amorphous indium gallium zinc oxide with an atomic ratio of In:Ga:Zn = 1:2:1, O atom (bonded to 2 Ga and 1 Zn at 1.83 to 2.04 Å), defect-free, melt-quenched sample 5 by r2SCAN meta-GGA (remark: such values missed their lab check; a learned potential made the glass) => ¹⁷O quadrupolar coupling constant C_Q 4.95 MHz, ηQ 0.39
amorphous InGaZnO4 (cooled at 3 K/ps), O atom (bonded to 2 In, 1 Ga and 1 Zn; 3.12 Å from the defect) at an O vacancy (charge +2; the missing O was bonded to 2 Ga and 2 Zn; nearest metals Ga at 2.1 Å, Zn at 2.2 Å, Zn at 2.3 Å, Ga at 2.4 Å and In at 3.4 Å) by HSE06 on r²SCAN geometries (remark: such values missed their lab check; a learned potential made the glass) => ¹⁷O quadrupolar coupling constant C_Q -2.60 MHz
amorphous indium gallium zinc oxide with an atomic ratio of In:Ga:Zn = 3:1:1, O atom (bonded to 3 In and 1 Zn; 3.40 Å from the defect) at an O vacancy with one H 4.0 Å away (charge -1; as H on metal; the missing O was bonded to 2 In and 2 Zn; the metals nearest to the vacant site are Ga at 1.6 Å, In at 1.6 Å, Zn at 2.1 Å, Ga at 3.2 Å and Zn at 3.4 Å) by r2SCAN meta-GGA (remark: such values missed their lab check; a learned potential made the glass; it may ionize in a larger cell; metals trap two of the electrons, and in HSE06 such forms are almost never as stable as charge +1) => ¹⁷O quadrupolar coupling constant C_Q -1.76 MHz, ηQ 0.70
amorphous ternary oxide containing indium and gallium in a mole ratio of 1 to 5, O atom (bonded to 3 Ga; 3.25 Å from the defect) at an O vacancy (charge 0; the missing O was bonded to 1 In and 2 Ga; nearest metals Ga at 1.4 Å, In at 2.0 Å, Ga at 2.7 Å, Ga at 2.9 Å and Ga at 3.3 Å) by r2SCAN meta-GGA (remark: such values missed their lab check; a learned potential made the glass) => ¹⁷O quadrupolar coupling constant C_Q 6.00 MHz, ηQ 0.19